First-principles data

reduced-density amorphous InGaZnO₄ (ρ = 5.53 g cm⁻³), Ga atom (bonded to 4 O; 3.96 Å from the defect) at an O vacancy (charge +2; the missing O was bonded to 2 In, 1 Ga and 1 Zn; nearest metals Zn at 2.2 Å, In at 2.5 Å, In at 2.6 Å, Ga at 3.0 Å and Ga at 3.3 Å) | HSE06 on r2SCAN geometries (remark: such values missed their lab check; a learned potential made the glass; includes a lasting rearrangement of the glass) | quadrupole interaction constant C_Q of the ⁷¹Ga nucleus -18.6 MHz